MnFe$_{2}$PdNi$_{8}$ in P4mm, +1.5% uniaxial strain along [001] by LAK -> density of states within about 0.4 eV of the Fermi level 0.450 states/eV per atom, spin polarisation near the Fermi level -43.23 %, largest spin moment on one atom 3.744 μB
ReWMoO$_{9}$ in P2/m by GGA-PBE -> density of states within about 0.4 eV of the Fermi level 0.129 states/eV per atom
Na$_{8}$InHg$_{3}$Pb$_{4}$ in P$\bar{6}$m2, -1.5% biaxial strain in the (0001) plane by GGA-PBE -> density of states within about 0.4 eV of the Fermi level 0.288 states/eV per atom, energy relative to the unstrained cell 2.866 meV/atom, mean in-plane stress, positive in tension -1.015 GPa
NiMn2Se4 in Fd-3m, +1.5% uniaxial strain along [001] by LDA (remark: doubtful) -> density of states within about 0.4 eV of the Fermi level 0.624 states/eV per atom, spin polarisation near the Fermi level 13.30 %, largest spin moment on one atom 3.312 μB
Si6C5Ge in Cm, +1% biaxial strain in the (001) plane, other dimensions held by GGA-PBE -> density of states within about 0.4 eV of the Fermi level 0.097 states/eV per atom, energy relative to the unstrained cell 3.001 meV/atom, mean in-plane stress, positive in tension 4.140 GPa
CdCoO2 in P-4m2, -1% uniaxial strain along [110] by GGA-PBE (remark: doubtful) -> density of states within about 0.4 eV of the Fermi level 0.343 states/eV per atom
Ag$_{12}$Sn$_{3}$Sb in Pmm2, -4.5% uniaxial strain along [100] by LDA -> density of states within about 0.4 eV of the Fermi level 0.260 states/eV per atom
CoNi$_{4}$Si$_{10}$ in Immm, +2% biaxial strain in the (010) plane by WC (remark: doubtful: the average over energy may be far from the value at the Fermi level itself, and can even change the other way) -> density of states within about 0.4 eV of the Fermi level 0.227 states/eV per atom
RhCoAs in Pnma, +3.6% uniaxial strain along [010], other dimensions held by GGA-PBEsol -> density of states within about 0.4 eV of the Fermi level 0.882 states/eV per atom, spin polarisation near the Fermi level -25.05 %, largest spin moment on one atom 0.422 μB
PbSi$_{5}$C$_{3}$Ge$_{3}$ in P3m1 by GGA-PBEsol (remark: doubtful) -> density of states within about 0.4 eV of the Fermi level 0.271 states/eV per atom
NiCo2S4 in Fd-3m, -3.6% biaxial strain in the (110) plane, other dimensions held by GGA-PBEsol -> density of states within about 0.4 eV of the Fermi level 0.445 states/eV per atom, mean in-plane stress, positive in tension -14.77 GPa
Y$_{3}$Ni$_{13}$B$_{2}$ in P6/mmm by r²SCAN -> density of states within about 0.4 eV of the Fermi level 0.670 states/eV per atom, spin polarisation near the Fermi level -27.37 %, largest spin moment on one atom 0.393 μB